DFT results

Al2PAs (R3m) was studied in DFT-PBEsol, where its lowest optical phonon at the zone centre (negative if imaginary) equals 61.54 cm⁻¹, its mean electronic relative permittivity equals 8.867, its long-wavelength refractive index (mean over directions) equals 2.978 and its birefringence (extraordinary less ordinary index) equals 0.000.
Within DFT-PBEsol, AuGeLi2 (F-43m) is found to have a lowest optical phonon at the zone centre (negative if imaginary) of 128.4 cm⁻¹.
TiAl3-type Ga3Ta was studied in PET-MAD-S 1.6 (machine-learned potential), where its lowest optical phonon at the zone centre (negative if imaginary) equals 100.3 cm⁻¹.
Within rigid-ion Morse (force field), MgO2Zn (P-4m2) (+0.5% biaxial strain in the (001) plane) is found to have a lowest optical phonon at the zone centre (negative if imaginary) of 201.6 cm⁻¹.
O4TiZr (I-4m2) was studied in DFT-PBE, where its lowest optical phonon at the zone centre (negative if imaginary) equals -168.7 cm⁻¹ and its mean electronic relative permittivity equals 5.591.
Within DFT (LDA), tetragonal SiS2 (I-42d) is found to have a lowest optical phonon at the zone centre (negative if imaginary) of 119.4 cm⁻¹, a mean electronic relative permittivity of 5.768, a long-wavelength refractive index (mean over directions) of 2.402 and a birefringence (extraordinary less ordinary index) of 0.031.
Within PET-OMAD-S (machine-learned potential), CGe3Ti4 (Pm) is found to have a lowest optical phonon at the zone centre (negative if imaginary) of 97.68 cm⁻¹.
Within PET-MAD-S 1.6 (machine-learned potential), AgCoZn2 (P4/mmm) is found to have a lowest optical phonon at the zone centre (negative if imaginary) of 92.13 cm⁻¹.